First-principles data

Formula & Space group & Case & Functional & Result \\
\hline
Ga2Al2Se5S & Cm & - & PET-OMAD-S (machine-learned potential) & S-wave velocity of the polycrystalline material 2.220 km/s; θ_D from elastic constants 265.5 K \\
WSiC2 & R3m & carbon-site nitrogen (N_C) (4-fold site), 1 out of 14 & DFT (r2SCAN) & substitutional energy -1.71 eV \\